Within HSE06, PbHfO3 (space group I4cm) is found to have a total magnetic moment per atom of 0.00 Bohr magnetons per atom. Within r2SCAN, CaLaOsAl (space group R3m) is found to have a total magnetic moment per atom of 0.00 Bohr magnetons per atom. Within HSE06, TaFeAs (space group F-43m) is found to have a calculated E$_{g}$ (direct) of 2.56 eV. LiAuS (space group Cmcm) was studied in HSE06, where its calculated bandgap equals 2.49 eV. K$_{2}$BaSiTe$_{4}$ (space group I$\bar{4}$2m) was studied in r²SCAN+rVV10, where its calculated E$_{P}$ at the smallest direct gap equals 0.00 eV and its calculated optical absorption edge minus bandgap equals 1.04 eV. Within r²SCAN+rVV10, Cs$_{2}$Te$_{5}$ (space group C2/m) is found to have an inverse polar-phonon emission rate of hot electrons of 16.0 fs, a Fröhlich energy-loss rate per hot electron of 0.368 eV/ps, an effective mass m* of hot electrons of 0.310 m0, a mean time between polar-phonon emission events for a hot hole of 20.5 fs, a hot-hole cooling rate due to polar phonons of 0.270 eV/ps and a m* of hot holes of 0.480 m0. Within DD-r²SCANH with spin-orbit coupling, LuYS$_{3}$ (space group Imm2) is found to have a DD-r2SCANH minimum direct gap minus fundamental gap of 0.44 eV. Within r2SCAN, HfRe (space group Pm$\bar{3}$m) is found to have a density ρ of 17.45 g/cm³, an energy relative to the most stable decomposition products of 20 meV/atom, a cohesive energy per atom of 7.29 eV atom⁻¹ and a density of states at the Fermi level of 0.66 per eV per atom. Within r2SCAN, Zr$_{6}$NiBi$_{2}$ (space group P$\bar{6}$2m) is found to have a volume per atom of 22.2 Å3/atom. Within r2SCAN, GaSI (space group Pca2$_{1}$) is found to have an electron band mass of 0.63 m0. Within r²SCAN+rVV10, Zr(SCN)$_{2}$S (space group P$\bar{1}$) is found to have a total magnetic moment per atom of 0.00 Bohr magnetons per atom. YHO (yttrium hydride oxide) (space group Pnma) was studied in r²SCAN+rVV10, where its volume per atom equals 12.4 Å3/atom.